According to HSE06+SOC, electrons in the conduction band of Hf2ZrSe6 (C2/m, monoclinic) has a 300 K Seebeck coefficient when doped to 1e+18 carriers per cubic centimeter of -530 μV K⁻¹, a 300 K Seebeck coefficient when doped to 1e+19 carriers per cubic centimeter of -334 μV K⁻¹, a 300 K Seebeck coefficient when doped to 1e+20 carriers per cubic centimeter of -154 μV K⁻¹ and a 300 K Seebeck coefficient when doped to 1e+21 carriers per cubic centimeter of -38 μV K⁻¹.

At the r2SCAN+SOC level, electrons in the conduction band of monoclinic Cu2SiS3 (Cc, monoclinic) (remark: The undoped crystal's own electrons and holes change the coefficient by 10 μV/K or more up to 10¹⁸ per cm³ at 900 K, and the second set's often at heavier doping and lower temperature too. Those values hang on the gap, and on giving electrons and holes the same relaxation time. r2SCAN usually makes a gap too narrow. HSE06 gives these bands a gap of 1.75 eV) shows a 300 K Seebeck coefficient when doped to 1e+18 carriers per cubic centimeter of -559 μV K⁻¹, a 300 K Seebeck coefficient when doped to 1e+19 carriers per cubic centimeter of -363 μV K⁻¹, a 300 K Seebeck coefficient when doped to 1e+20 carriers per cubic centimeter of -182 μV K⁻¹ and a 300 K Seebeck coefficient when doped to 1e+21 carriers per cubic centimeter of -55 μV K⁻¹.